Calculated properties

Mn6PtInN2 (Fm-3m, cubic) / r2SCAN meta-GGA / magnetic moment 2.2 μB/atom
NiCoSe2 (P-3m1, trigonal), spin-unpolarized / r2SCAN meta-GGA / formation energy -0.2 eV/atom
Lu2(CN2)3 (R32, rhombohedral) / r²SCAN+rVV10 / formation energy -0.9 eV/atom
Rh3Se4 (C2/m, monoclinic) / r2SCAN meta-GGA / density 7.96 g/cm³ / energy above competing phases 38 meV/atom / cohesive energy 4.23 eV/atom / states at Fermi level 0.36 per eV per atom
LuIr3B2 (P6/mmm, hexagonal) / r2SCAN meta-GGA / shear modulus 136 GPa / Young's modulus 348 GPa
Li2BeF4 (Fd-3m, cubic) / r2SCAN meta-GGA / density 2.85 g/cm³ / energy above competing phases 11 meV/atom / cohesive energy 4.82 eV/atom
Ni2O3 (Cc, monoclinic) / r²SCAN+U / largest atomic moment 1.57 μB / magnetisation 0.50 T / lead of parallel spins over the best other order 12 meV per magnetic atom
CaFeO2Cl (C2/m) / PBEsol+DMFT at 600 K, paramagnetic / largest instantaneous local moment along one axis by DMFT 4.72 μB / paramagnet's largest lasting local moment along one axis by DMFT 4.7 μB / gap of the paramagnet by DMFT 3.8 eV
KMgAlF6 (P4/nmm, tetragonal) / HSE06 hybrid DFT / calculated least direct gap 8.41 eV
Mn2C (Pnnm, orthorhombic) / r2SCAN meta-GGA / volume 11 Å³/atom
LiMg2AgC6 (P1, triclinic) / HSE06 hybrid DFT / calculated least direct gap 3.51 eV
SrZnSb2 (Pnma, orthorhombic) / r²SCAN+rVV10 / magnetic moment 0.0 μB/atom
U2CP (P6_3/mmc, hexagonal) / r2SCAN meta-GGA / formation energy -0.6 eV/atom
Sb2O5 (C2/c, monoclinic) / diffusion Monte Carlo on cohesion (with LDA's fixed nodes) / cohesive energy by diffusion Monte Carlo 4.26 eV per atom [experimental value: cohesive energy 4.2 eV per atom]
Pa4VS5 (R-3m, rhombohedral) / r2SCAN meta-GGA / formation energy -1.6 eV/atom
KNiAs (P4/nmm) / r²SCAN+rVV10 / density 3.54 g/cm³ / cohesive energy 3.35 eV/atom / states at Fermi level 0.806 per eV per atom
ErRhZn (Pnma) / DFT (PBE) / formation energy -0.7 eV/atom
Rb3I2Br (Immm, orthorhombic) / r²SCAN+rVV10 / formation energy -1.8 eV/atom
Cs2NaAcI6 (R-3, rhombohedral) / HSE06 hybrid DFT / calculated least direct gap 4.76 eV
Be11SiB2C4 (P-4m2, tetragonal) / r²SCAN+rVV10 / volume 7 Å³/atom
Rb2HfO3 (Cmcm) / r2SCAN meta-GGA / volume 19 Å³/atom
SrCu2P4 (I4/mmm) / r2SCAN meta-GGA / volume 18 Å³/atom
CeCo2Si2 (I4/mmm, tetragonal) / DFT (PBE) / density 6.88 g/cm³ / energy above competing phases -46 meV/atom / cohesive energy 5.47 eV/atom / states at Fermi level 1.26 per eV per atom
MgSb2O6 (P-31m, trigonal) / r²SCAN+rVV10 / density 5.30 g/cm³ / energy above competing phases 219 meV/atom / cohesive energy 4.53 eV/atom [experimental value: MgSb2O6 (byströmite, P42/mnm): density 5.99 g/cm³ (calculated from X-ray cell)]
Be4In5Ir3S16 (R-3m, rhombohedral) / r²SCANh / calculated least direct gap 2.13 eV / calculated band gap with spin-orbit coupling 1.91 eV / density 5.50 g/cm³ / energy above competing phases 96 meV/atom
Be2MnO4 (C2/m, monoclinic) / r²SCAN+U / formation energy -2.5 eV/atom
SiCH6 (R3) / r²SCAN+D4 / formation energy -0.1 eV/atom
LiThON (R-3m, rhombohedral) / an optimally tuned hybrid (PBE-based, with a spin-orbit correction) / calculated excess of the least direct gap over the band gap, by the optimally tuned hybrid 0.08 eV
LuAuO2 (R-3m, rhombohedral) / DD-r²SCANH with spin-orbit coupling / calculated band gap 3.8 eV
Y2Mn3O6 (C2/m, monoclinic) / r²SCAN+U (remark: the magnetic order is undecided) / magnetic moment 0.0 μB/atom
Li2VIO7 (P1, triclinic) / r²SCAN+U / density 4.00 g/cm³
K3ReH6 (Fm-3m, cubic) / r2SCAN meta-GGA / magnetic moment 0.0 μB/atom